First-principles data

r2SCAN+rVV10 gives a surface C atom (bonded to 3 H, and to S of the adsorbate; 0.8 Å below the adsorbate-free surface's top heavy atom) beside reacted SO2 (turned into CH3O2S (with CH3 from the slab, on Si)) on trimethylsilylated α-cristobalite SiO₂(101) (2.4 OSiMe3/nm², 2.4 OH/nm²) (coverage 0.61 per nm²) (remark: one of several forms of this termination; other products may be lower) a C-H bond distance of 1.09 Å and a d(C–S_ads) of 1.80 Å.